Computed values

[LDA] (Mg, Zr)-codoped w-AlN with Mg on 8.33% and Zr on 8.33% of cation sites, film orientation (0001), +2% biaxial strain, single quasi-random Al40Mg4Zr4N48 supercell, lowest unconstrained path located for switching 48 formula units (remark: not checked against measurements): activation barrier for ferroelectric switching = 70.0 meV per formula unit
[r²SCAN] additional cobalt atom in the amorphous LaAlO3 matrix, q = 0, average of the lowest-energy sites of the cells (remark: a learned potential made the glass): QTAIM charge of Co = 0.22 e, net magnetic moment (spin) = 1 μB
[r²SCAN ΔSCF on r²SCAN+rVV10 geometries] bare Co(0001), Cl atom (bonded to Ta) of intact adsorbed TaCl5, coverage 1.19 per nm² (remark: not checked against measurements): initial-state part of the Cl 2p3/2 shift (relative to Cl bonded to Ta in gaseous TaCl5, a mean over 5 such atoms, after adding the adsorbate-free surface's work function) = -1.18 eV
[r²SCAN with semicore states] non-crystalline In–Ga–Zn oxide with [In]:[Ga]:[Zn] = 10:1:1, In atom (bonded to 5 O at 2.05 to 2.30 Å), undefected host, quenched structure no. 6 (remark: such values missed their lab check, which had only other elements; a learned potential made the glass): ¹¹⁵In nuclear quadrupole coupling constant (C_Q) = 368 MHz
[r²SCAN molecular dynamics] initially bare Si(100), with buckled dimers (p(2×2)), then modified (added HBr: 5.1 per nm²), recoil ejection of H from the surface, kick along the outward normal to the H atom, which has 1 H-Si bond to the surface and lies 1.07 Å below the highest atom, 1.18 nm² cell at 0 K, one trajectory after a recoil of 3.932 eV: local magnetic moment in the atomic spheres of the H at 84.98 fs = 0.37 μB, local magnetic moment in the atomic spheres of the H at 96.96 fs = 0.38 μB
[r²SCAN+rVV10] clean InN(000-1) surface with indium adatoms in a (2×2) arrangement, reaction Al(CH3)3(g) → Al(CH3)2* + CH3* (dissociative adsorption; Al(CH3)2 goes to the N rest atom and CH3 to the In adatom) at an adatom and the nearest rest atom (bare In and bare N), 1.30 nm² surface cell: zero-point energy correction to the activation energy from the adsorbed state = -0.01 eV, ZPE(TS) − ZPE(separated reactants) = 0.00 eV, zero-point energy correction to the adsorption energy before reaction = 0.01 eV, ZPE correction to the reaction energy, separated reactants → product = 0.03 eV
[r²SCAN on HSE06 geometries] 3C-SiC, Pt_Si defect, 3C polytype, charge +1, spin 1/2, about C1 symmetry, nucleus: C with 4 Si at 1.88 to 1.89 Å, 4.76 Å from the atom with the most spin, mean of 2 alike: Voronoi atomic spin population ρ = 0.029 electrons
[r²SCAN with HSE06 band edges] orthorhombic PbZrO3, Mo_Zr defect (remark: a further charge may be stable): highest stable defect charge state = 2 e
[r²SCAN] (Mg, Si)-codoped w-Al0.67Sc0.33N with Mg on 8.33% and Si on 8.33% of cation sites, zero external stress, single Al24Sc16Si4Mg4N48 SQS cell, concerted ferroelectric switching via layered hexagonal geometry (remark: the same calculation in r2SCAN+rVV10 missed its lab check; real films switch at far lower fields): homogeneous-switching coercive field from the path's steepest slope, forward = 12.6 MV/cm, intrinsic switching field from the maximum slope of the energy path, backward = 13.7 MV/cm
[HISS] missing oxygen atom near the interface of o-Hf0.5Zr0.5O2(100) on a-Al2O3, 0.1 Å into the orthorhombic Hf0.5Zr0.5O2 from interface 2, at a site bonded to 1 Al + 1 Hf + 1 Zr (remark: one site in one model; the same calculation in HSE06 missed its lab check): Hubbard U of the defect level, U_eff, with q = +1 as the middle charge state = -0.59 eV
[r²SCAN+rVV10] Mn_5/ML-MoSe2 (ML = monolayer), minimum-energy configuration found, non-reacted with the surface (remark: this method missed its lab check; rests on an intact structure that is metastable against reacting with the surface; its magnetic state differs between methods): energy per atom to break the cluster up completely into isolated adatoms on the surface = 0.80 eV, binding energy of one atom to the rest of the adsorbed cluster, relative to an isolated adatom (positive if bound) = 1.16 eV, E_b = (E_slab + n E_atom − E_cluster/slab)/n = 1.68 eV, binding energy relative to separate adsorbed clusters of 3 and 2 atoms (positive if bound) = 1.65 eV
[rev-vdW-DF2 with spin-orbit coupling] single HfS2 sheet placed on a single polar sheet of CuGaP2Se6, √3×√3 on 1×1, rotated 30°, polar layer strained to match, dipole switched from pointing away from HfS2 to pointing toward it (remark: not checked against measurements): change in the HfS2 valence band edge measured from the polar layer's valence band edge = -0.248 eV, change in the conduction band discontinuity ΔE_c (HfS2 minus polar layer) = -0.288 eV, shift in mean atomic-site electrostatic potential of HfS2 with respect to that of the polar layer = 0.258 V